First-principles data

[r²SCAN+U] As1 Li1 Ni1 O4 in Imma, No. 74: electron effective mass m_e* along the a direction = 0.38 m₀, electron effective mass along [010] = 0.46 m₀, electron mass parallel to the c-axis = 0.47 m₀
[r2SCAN meta-GGA] Cu2 Np1 S5 Sr2 in C2/m, No. 12: electron effective mass along [010] = 4.5 m₀, m_e* (16° from c*) = 6.6 m₀
[r²SCAN+U+rVV10] Br6 Ra2 V1 in P21/c, No. 14: electron effective mass along [010] = 4.5 m₀, m_e* (3° from [100]) = 20 m₀
[r²SCAN+rVV10] Pt2BrCl in R3m: effective mass of conduction electrons within the a–b plane = 0.76 m₀, electron mass parallel to the c-axis = 0.92 m₀
[r2SCAN meta-GGA] F6 Hf1 Li1 Tl1 in P-31c, No. 163: effective mass of conduction electrons within the a–b plane = 0.87 m₀, electron mass parallel to the c-axis = 1.4 m₀
[r2SCAN meta-GGA] B1 Ge1 Li1 O4 in I-4, No. 82: effective mass of conduction electrons within the a–b plane = 0.63 m₀, electron mass parallel to the c-axis = 0.54 m₀
[r2SCAN meta-GGA] Ag2NiTi2S6 in P-31m: effective mass of conduction electrons within the a–b plane = 1.7 m₀, electron mass parallel to the c-axis = 2.2 m₀
[r²SCAN+rVV10] Cs2Rb3KCl6 in C2/m: m_e* (2° from c*) = 0.44 m₀, electron effective mass perpendicular to that direction = 0.43 m₀